Computed values

bare rutile TiO₂(110), ordered monolayer of the thiol C6H5F9S (R-SH → RS* + H*, R = 1H,1H,2H,2H-perfluorohexyl, H* on a surface anion), 2.61 × 10¹⁴ molecules/cm², 1 per cell by BEEF-vdW on rev-vdW-DF2 geometries (remark: this kind of calculation missed its lab check; sensitive to the slab's thickness; such changes were mostly too negative) → change in work function on coating (the step in the vacuum level, with no band bending) 0.24 eV
stack of 6 WSe₂ monolayers in AbA BcB CaC BcB AbA BcB order, stacking listed bottom to top, anions in uppercase by r2SCAN+rVV10 → spacing between the facing atomic planes of layers 1 and 2 (from the bottom) 3.267 Å, spacing between the facing atomic planes of layers 2 and 3 (from the bottom) 3.266 Å, spacing between the facing atomic planes of layers 3 and 4 (from the bottom) 3.267 Å, spacing between the facing atomic planes of layers 4 and 5 (from the bottom) 3.268 Å, spacing between the facing atomic planes of layers 5 and 6 (from the bottom) 3.271 Å